{"compound": "Mg2ZrTiO6", "space_group": "R3", "system": "1 + 1 superlattice", "method": "SevenNet-l3i5 (machine-learned potential)", "polycrystalline shear modulus in the Voigt-Reuss-Hill approximation [GPa]": 71.82, "Young's modulus (Voigt–Reuss–Hill average) [GPa]": 186.7, "highest zone-center phonon frequency of the computed cell [cm⁻¹]": 731.4, "Hill-averaged Poisson ratio": 0.300, "v_L (polycrystal) [km s⁻¹]": 7.719, "shear sound speed (polycrystalline) [km s⁻¹]": 4.129}